Computed values

| Formula | Symmetry | Functional | Remark | E_mix (ref. NbMo2 and NbW2, both P-3m1) [meV atom⁻¹] |
|---|---|---|---|---|
| ordered NbMo1.5W0.5 | P3m1, trigonal | SCAN | doubtful: it includes the strain energy of another functional's geometry | -1.032 |
| NbMoW | P-3m1 | DFT (PBEsol) | doubtful: it includes the strain energy of another functional's geometry | -1.764 |